Simulation summary

When a (11-20) slab of SrCuSb (P6<sub>3</sub>/mmc) (8.9 Å film) is calculated with r²SCAN (remark: doubtful: it includes the strain energy of another functional's geometry), the surface energy is 0.9 J/m2.
We ran PET-MAD-S 1.6 (machine-learned potential) on a (010) slab of lautite (CuAsS) (5.7 Å film) and found that its surface energy is 0.5 J/m2.
We ran GGA-PBEsol on a (010) slab of MnFeCo<sub>2</sub> (Imm2) (6.0 Å film) and found that its surface energy is 2.7 J/m2.
When a (11-20) slab of S (Pm-3m) (5.3 Å film) is calculated with GGA-PBEsol, the surface energy is 0.2 J/m2.
When a (110) slab of rocksalt ZrN (Fm-3m) (4.8 Å film) is calculated with PET-MAD-S 1.6 (machine-learned potential), the surface energy is 2.9 J/m2.
When a (010) slab of ZrMo<sub>2</sub>N<sub>3</sub> (Cmc2<sub>1</sub>) (22.5 Å film) is calculated with r²SCAN, the surface energy is 1.9 J/m2.
When a (010) slab of WMo (Cmmm) (6.7 Å film) is calculated with GGA-PBE, the surface energy is 3.1 J/m2.
When a (001) slab of rocksalt GaN (12.7 Å film) is calculated with SevenNet-0 (machine-learned potential), the surface energy is 0.6 J/m2.
When a (11-20) slab of Hg<sub>2</sub>SSe (P3m1) (4.3 Å film) is calculated with GGA-PBE (remark: doubtful: it includes the strain energy of another functional's geometry), the surface energy is 0.1 J/m2.
We ran GGA-PBEsol on a (111) slab of Ag (Fm-3m) (7.0 Å film) and found that its surface energy is 1.0 J/m2. Experimentally, Ag (Fm-3m) has a mean surface energy of 1.14 J/m² (crystal-vapor).
We ran PET-MAD-S 1.6 (machine-learned potential) on a (100) slab of HfTiSi<sub>2</sub> (Pmn2<sub>1</sub>) (3.7 Å film) and found that its surface energy is 2.0 J/m2.
We ran GGA-PBE on a (100) slab of CsAuO (Cmcm) (11.6 Å film) (remark: doubtful: it includes the strain energy of another functional's geometry) and found that its surface energy is 0.2 J/m2.
When a (111) slab of pyrite-type PdSb<sub>2</sub> (11.2 Å film) is calculated with PET-OMat-S (machine-learned potential), the surface energy is 0.7 J/m2.
We ran PET-OMAD-S (machine-learned potential) on a (001) slab of low-temperature covellite (CuS) (13.7 Å film) and found that its surface energy is 0.7 J/m2.
We ran DFT-LDA on the (111) surface of fluorite-type PtSn2 (Fm-3m) (15.1 Å film) and found that its surface energy is 0.7 J/m2.
When a (10-10) slab of CoNi<sub>2</sub>Si<sub>6</sub> (P-3m1) (6.6 Å film) is calculated with MACE-MPA-0 (machine-learned potential), the surface energy is 1.4 J/m2.
When a (100) slab of PtNiSi<sub>2</sub> (Pmn2<sub>1</sub>) (5.2 Å film) is calculated with PET-OMat-S (machine-learned potential), the surface energy is 1.5 J/m2.
We ran GGA-PBE on a (110) slab of sphalerite ZnSe (5.9 Å film) (remark: doubtful: it includes the strain energy of another functional's geometry) and found that its surface energy is 0.3 J/m2. Experiment gives it a surface energy of 0.6 J/m² ((110) face, fracture energy, fracture experiments).
When the (010) surface of Sn4GeS3Te2 (R3m) (6.2 Å film) is calculated with GGA-PBEsol, the surface energy is 0.4 J/m2.
When a (100) slab of Sc<sub>4</sub>InN<sub>5</sub> (C2/m) (9.2 Å film) is calculated with r²SCAN, the surface energy is 3.4 J/m2.
We ran r²SCAN on a (010) slab of BaPd<sub>2</sub>SbBi (Pmm2) (12.2 Å film) (remark: doubtful: it includes the strain energy of another functional's geometry) and found that its surface energy is 0.7 J/m2.
We ran Buckingham (force field) on the (001) surface of TiO2 (Pnma) (4.5 Å film) and found that its surface energy is 0.7 J/m2. When TiO2 (rutile, P42/mnm) is measured, the mean surface energy is 2.2 J/m² (calorimetry).
When a (010) slab of TiMo (Cmmm) (6.9 Å film) is calculated with DFT-LDA, the surface energy is 2.6 J/m2.
When a (100) slab of HfCoNiSi<sub>2</sub> (I-4m2) (5.6 Å film) is calculated with DFT-LDA (remark: doubtful: it includes the strain energy of another functional's geometry), the surface energy is 2.9 J/m2.
When the (010) surface of In2GaAs2Sb (Imm2) (6.4 Å film) is calculated with WC (remark: doubtful: it includes the strain energy of another functional's geometry), the surface energy is 0.6 J/m2.
When a (100) slab of Ba<sub>4</sub>In<sub>2</sub>S<sub>5</sub>Te<sub>2</sub> (P4/mbm) (12.7 Å film) is calculated with PET-OMat-S (machine-learned potential), the surface energy is 0.3 J/m2.
When a (001) slab of MoCr<sub>2</sub>Si<sub>6</sub> (C222) (6.4 Å film) is calculated with PBE+rVV10L (remark: doubtful: it includes the strain energy of another functional's geometry), the surface energy is 2.3 J/m2.
When a (100) slab of TiSi (Cmmm) (9.0 Å film) is calculated with DFT-LDA (remark: doubtful: it includes the strain energy of another functional's geometry), the surface energy is 1.9 J/m2.
When a (110) slab of ScAlN<sub>2</sub> (P4/mmm) (6.4 Å film) is calculated with GGA-PBEsol, the surface energy is 1.2 J/m2.
We ran PBE+D3 on the (11-20) surface of Si2CGe (R3m) (3.6 Å film) (remark: doubtful: it includes the strain energy of another functional's geometry) and found that its surface energy is 0.9 J/m2.
We ran SCAN on a (110) slab of cubic AlSb (11.0 Å film) and found that its surface energy is 0.7 J/m2.
When a (110) slab of ZB GaAs (4.0 Å film) is calculated with PBEsol+D3(BJ) (remark: doubtful: it includes the strain energy of another functional's geometry), the surface energy is 0.8 J/m2. Experiment gives it a surface energy of 0.73 J/m² (single crystal, (110) face, indentation bend fracture).